Computed values

compound	space group	system	functional	remark	⁹¹Zr anisotropic hyperfine coupling constant b (A∥ = a + 2b) [MHz]
ordered Hf$_{0.5}$Zr$_{0.5}$O$_2$	Pc	defect pair of gallium at the hafnium position and an oxygen vacancy defect, polar orthorhombic phase, Hf and Zr in alternate (001) planes, charge 0, spin 1/2, on the O site with 2 Hf and 1 Zr at a mean 2.11 Å, about C1 symmetry, nucleus: Zr with 6 O at 2.01 to 2.19 Å, 3.98 Å from the atom with the most spin	DD-PBE0 on HSE06 geometries	this charge is never the stable one; the isotropic part lacks core polarization	-3.18
monoclinic zirconia	-	iridium at the zirconium position, charge -2, spin 1/2, about C1 symmetry, nucleus: Zr with 7 O at 2.05 to 2.22 Å, 3.58 Å from the atom with the most spin	PBEsol on HSE06 geometries	hardly checked against measurements for such a metal; this charge is never the stable one; the isotropic part lacks core polarization	-1.25
ZrSiO$_4$ (zirconium silicate)	I4$_1$/amd	defect pair of nitrogen at the oxygen position and yttrium at the zirconium position, charge 0, spin 1, about Cs symmetry, nucleus: Zr with 7 O at 2.06 to 2.30 Å and 1 N at 2.26 Å, 2.26 Å from the atom with the most spin	PBEsol on HSE06 geometries	the isotropic part lacks core polarization	0.34
m-hafnium oxide	-	defect pair of niobium at the hafnium position and zirconium at the hafnium position, charge -1, spin 1, about C1 symmetry, nucleus: Zr with 7 O at 1.99 to 2.28 Å, part of the defect, 3.92 Å from the atom with the most spin	PBEsol on HSE06 geometries	hardly checked against measurements for such a metal; the isotropic part lacks core polarization	0.77
A-type lanthanum oxide	-	defect pair of zirconium at the lanthanum position and an oxygen vacancy defect, charge +2, spin 1/2, on the O site with 4 La at a mean 2.39 Å, about C3v symmetry, nucleus: Zr with 6 O at 2.14 to 2.18 Å, part of the defect, 4.04 Å from the atom with the most spin	DD-PBE0 on HSE06 geometries	hardly checked against measurements for such a metal; the isotropic part lacks core polarization	-1.56